Compound, Case, Functional, Remark, Ground-state IAO charge of F [e]
(001)Si/SiO2 structure, "added F atom (bonded to 1 Si at 1.61 Å; 0.6 Å into the amorphous SiO2 from the interface) at a Si dangling bond (backed by three Si, a model of the Pb1 centre) with added F (charge 0; at the interface) in a stack", HSE06, one small model of the interface, -0.54